1. amorphous phase of In-Ga-Zn-O with 1:1:2 cation stoichiometry, O atom (bonded to 1 In, 1 Ga and 1 Zn at 1.83 to 2.11 Å), quenched structure 3, no defects: r2SCAN with semicore states (remark: such values missed their lab check; a learned potential made the glass) ¹⁷O quadrupole coupling constant (C_Q) -2.36 MHz
2. S substituting for Ni at the Σ7 (321)[-111] symmetric tilt grain boundary in CsCl-type NiAl, substituting on the most compressed Ni site, one solute atom per 0.92 nm²: r2SCAN (remark: not checked against measurements; the solute relaxes over 1 Å off that site) ΔE_seg from a substitutional site in bulk NiAl (negative = attractive) -1.27 eV
3. Si, substitutional Tl atom, charge 0, spin 1/2, about C3v symmetry, nucleus: Si with 4 Si at 2.35 to 2.36 Å, 5.82 Å from the atom with the most spin, mean of 3 alike: HSE06 (remark: probably depends on the cell's size; the isotropic part lacks core polarization) ²⁹Si A-tensor principal component of least magnitude -0.90 MHz, ²⁹Si principal hyperfine coupling constant (intermediate in magnitude) -1.15 MHz, ²⁹Si principal hyperfine coupling constant of largest magnitude -6.30 MHz
4. bare Co(0001) surface, ordered monolayer of the thiol C8H18S (R-SH → RS* + ½ H2, R = octyl), packing density 3.81 molecules/nm², 1 per supercell: rev-vdW-DF2 (remark: this kind of calculation missed its lab check; such changes were mostly too negative) coating-induced work function change -1.91 eV
5. electron-induced dipolar dissociation of gaseous ZrCl₃(OCH₂CF₃) into Cl⁻ and rearranged ZrCl₂(OCH₂CF₃)⁺: PBE0-D3(BJ)//ωB97X-D3(BJ) (remark: not checked against measurements) thermochemical reaction threshold ΔE(0 K) 8.28 eV
6. amorphous In-Ga mixed oxide with a molar In-to-Ga ratio of 2:1, O atom (bonded to 1 In and 2 Ga; 2.69 Å from the defect) at interstitial H (charge -1; as a hydroxyl; nearest metals Ga at 2.4 Å, In at 2.5 Å, Ga at 2.6 Å, In at 2.6 Å and In at 2.7 Å): HSE06 on r2SCAN geometries (remark: such values missed their lab check; a learned potential made the glass; metals trap two of the electrons, and in HSE06 such forms are almost never as stable as charge +1) ¹⁷O quadrupole coupling constant (C_Q) 4.92 MHz
7. GaAs [F4̄3m, No. 216], Zn_Ga at the (110) APB, after a lateral shift from the ideal structure, charge state -1: PBEsol on rescaled r2SCAN geometries (VASP) (remark: not checked against measurements) segregation energy at the site closest to the fault plane (negative = bound) 0.187 eV, minimum segregation energy among sites near the fault, negative if attractive -0.051 eV
8. the reaction Ta(NH2)I4* + H* → Ta(NH2)I3* + HI* on N-terminated ε-TaN(10-11): RPBE//rev-vdW-DF2 (remark: this method puts whole depositions too far uphill) ΔE of reaction with adsorbates at infinite separation 1.30 eV